Au2GeSTe2 (space group P3m1); LDA; density of states within about 0.2 eV of the Fermi level: 0.452 states/eV per atom
Sc4S (space group R-3m), at 2 GPa; r²SCAN; density of states within about 0.2 eV of the Fermi level: 1.199 states/eV per atom